First-principles data

Compound & Case & Method & Remark & Mean E$_{ads}$ per F from HF(g) with release of ½ H$_{2}$(g), negative for exothermic adsorption [eV] \\
\hline
layer of atomic F on the N-terminated ε-TaN(10-11) surface & F coverage of 9.5 atoms/nm² & RPBE on rescaled rev-vdW-DF2 geometries & the same calculation in rev-vdW-DF2 missed its lab check on pure metals & -1.51 \\